First-principles data

- wurtzite-structure GaN with 8.33% of its cation sites occupied by Y, (0001) film at +1% biaxial strain, one quasi-random Ga44Y4N48 cell, single domain: DFT-PBEsol (remark: the same calculation in r2SCAN+rVV10 missed its lab check) clamped-film piezoelectric coefficient d33,f along the film normal 4.24 pm/V
- monoclinic Hf₀.₅Zr₀.₅O₂ (P21/c) with 6.25% of its metal sites occupied by Ge and 3.12% of its O sites empty, the vacancies being uncompensated, stress-free, one quasi-random Hf15Zr15Ge2O62 cell: r²SCAN+rVV10 average effective coordination number of Ge 3.0, average length of bonds to Ge 1.970 Å, average effective coordination number of Hf 6.6, average length of bonds to Hf 2.123 Å, average effective coordination number of Zr 6.6, average length of bonds to Zr 2.132 Å
- rutile TiO2 with 1 Dy for Ti and 1 F for O in 8 formula units, lowest arrangement found, stress-free, space group Cm, the ideal rutile cell's axes a ≤ b, single domain at 0 K and fixed strain: r²SCAN+rVV10 with PBEsol's Born charges and ε∞ (remark: this method missed its lab check; undoped rutile TiO2 comes out much too soft) lowest principal static k-value 32.0, second-largest eigenvalue of the total (electronic + ionic) dielectric tensor 62.6, static relative permittivity ε_r (maximum principal value) 106
- gaseous HfBr(NMe2)3⁺, doublet, cation of: bromotris(dimethylamido)hafnium: ωB97X-D3(BJ) zero-point energy 6.691 eV